Calculated properties

Crystal & Symmetry & System & Method & Result \\
\hline
CsTlBa$_2$Br$_6$ (cesium thallium barium bromide) & R3 & - & HSE06+BSE & binding energy E$_b$ of the lowest-energy direct exciton 1.065 eV; excitation energy of the lowest-lying bright excitonic state 4.259 eV; refractive index n at 589 nm with electron-hole interaction 1.974 \\
AcHgO$_6$I & P312 & biaxial ε$_∥$ = +3%, (10$\bar{1}$0) plane & HSE06+BSE & binding energy E$_b$ of the lowest-energy direct exciton 0.608 eV \\